gaseous CoOCl2 (name: dichlorooxocobalt) was studied in PBE0-D3(BJ)//ωB97X-D3(BJ) (remark: not checked against measurements; the double hybrid and the other functionals disagree), where its EA_adiab equals 4.44 eV. gaseous Ir(Me-amd)2 (name: bis(N,N'-dimethylacetamidinato)iridium) was studied in r²SCAN-D4//ωB97X-D3(BJ) (remark: not checked against measurements; more diffuse functions might bind the anion more), where its EA_adiab equals 0.06 eV and its VDE of the anion equals 0.19 eV.